{"compound": "freestanding (111)-oriented nonpolar Pbcn ZrO2 thin film with a thickness of 5 cation layers", "system": "indexed in a 5.0 × 5.6 × 5.2 Å basis, double-sided replacement of oxygen with NH, 2 per side per 48 Å² cell", "method": "one-shot HSE06 on r2SCAN+rVV10 orbitals and geometries", "remark": "not checked against measurements; the Pbcn crystal isn't quite a minimum; it may have no barrier to the lower form; sensitive to the arrangement of H; only metastable; the k-mesh can miss a band edge", "electron affinity (from the bulk band edge, mean of both faces) [eV]": 1.35}